DFT results

We ran r²SCAN on NiAl (space group Pm-3m) (in tension along [221], other stresses relaxed) (remark: past the first instability in r2SCAN) and found that its shortest Ni-Al distance (among the unstrained crystal's neighbours, at the highest stress) is 2.44 Å, its longest Ni-Al distance (among the unstrained crystal's neighbours, at the highest stress) is 2.93 Å, its shortest Ni-Ni distance (among the unstrained crystal's neighbours, at the highest stress) is 2.74 Å, its longest Ni-Ni distance (among the unstrained crystal's neighbours, at the highest stress) is 3.12 Å, its shortest Al-Al distance (among the unstrained crystal's neighbours, at the highest stress) is 2.74 Å and its longest Al-Al distance (among the unstrained crystal's neighbours, at the highest stress) is 3.12 Å.